r²SCAN predicts that a platinum interstitial (Pt_i) in ordered Sc0.125Al0.875N (Cm) (ordered alloy) (remark: the spin is unsure; a lower state may be missing; this charge state isn't settled) has a Pt local moment for q = +1 (PAW sphere) of 0.39 μB.